First-principles data

crystal & system & method & remark & ionization potential [eV] \\
\hline
SSeW & two-dimensional structure & DFT-PBEsol & doubtful & 5.71 \\